Crystal & Symmetry & System & Functional & HSE06 band gap of the underlying bands, including spin–orbit coupling [eV] \\
\hline
P8Sr5 & C2/m & - & r2SCAN's bands fitted to HSE06's (with spin-orbit coupling) & 1.86 \\
HgK2Se4Sn & I-42m & - & r2SCAN's bands fitted to HSE06's (with spin-orbit coupling) & 2.30 \\
GeTe2 & P21/c & temperature: 900, bands: hse06, carriers: holes, doping: 19 & r2SCAN's bands fitted to HSE06's (with spin-orbit coupling) & 0.36 \\
macedonite (O3PbTi) & - & - & r2SCAN's bands fitted to HSE06's (with spin-orbit coupling) & 3.01 \\
InS6Y3 & R3 & - & r2SCAN's bands fitted to HSE06's (with spin-orbit coupling) & 2.83 \\
Bi3S6Y & P21/m & - & r2SCAN's bands fitted to HSE06's (with spin-orbit coupling) & 1.21 \\
wurtzite TeZn & P63mc & temperature: 600, bands: hse06, carriers: holes, doping: 19 & r2SCAN's bands fitted to HSE06's (with spin-orbit coupling) & 2.04 \\
TlSe-type InTe2Tl & - & - & r2SCAN's bands fitted to HSE06's (with spin-orbit coupling) & 0.84 \\
P2Se6TlY & P21 & - & r2SCAN's bands fitted to HSE06's (with spin-orbit coupling) & 2.04 \\
BiAuSe & Pca21 & - & r2SCAN's bands fitted to HSE06's (with spin-orbit coupling) & 0.26 \\
AlO4W & C2/m & - & r2SCAN's bands fitted to HSE06's (with spin-orbit coupling) & 2.30 \\
ZnSnF4 & P-1 & - & r2SCAN's bands fitted to HSE06's (with spin-orbit coupling) & 4.43 \\